NbMo3N4 (space group #187) by PBE (remark: doubtful: it includes the strain energy of another functional's geometry) => formation energy -0.58 eV/atom
PdNiSi4 (space group #166) by LAK (remark: doubtful: it includes the strain energy of another functional's geometry) => formation energy -0.02 eV/atom